Calculated properties

| Compound | Space group | System | Functional | Remark | Result |
|---|---|---|---|---|---|
| kesterite Cu$_2$ZnSiS$_4$ | - | - | HSE12s | doubtful | harmonic mean of the directional hole effective masses 1.188 mₑ |
| LiLa$_2$NbO$_6$ | R3, rhombohedral | - | PBE0 | - | atomic volume 12.6 Å^3/atom |
| chalcostibite CuSbS$_2$ | Pnma, orthorhombic | at 1.5 gigapascals | hybrid DFT (HSE06) | - | longest S bond length in the first coordination shell 2.429 Å; (V − V$_0$)/V$_0$ -2.870 % |
| Hf$_8$NiCo$_3$ | P4/mmm, tetragonal | (001) plane strained biaxially by +2.25%, remaining dimensions unchanged | DFT (r2SCAN) | - | ⟨d$_{NN}$⟩ 2.795 Å; shortest Hf nearest-neighbour distance 2.778 Å; longest Hf bond length in the first coordination shell 3.239 Å |